DFT results

Formula & Space group & Functional & Result \\
\hline
3R-copper(I) aluminate & - & DFT-r2SCAN & ΔE$_f$ -2.29 eV per atom \\
K2Co4AsTe3 & Amm2 & DFT-r2SCAN & G-modulus 15 GPa; modulus of elasticity 39 GPa \\
rhombohedral Pt$_4$Hf$_3$S$_{14}$ (platinum hafnium sulfide) & R$\bar{3}$, No. 148 & r2SCAN+rVV10 & G-modulus 23 GPa; modulus of elasticity 59 GPa \\
tetragonal Ba$_3$Y$_2$O$_6$ (barium yttrium oxide) & I4/mmm, No. 139 & DFT-r2SCAN & mean atomic volume 18.7 A^3/atom \\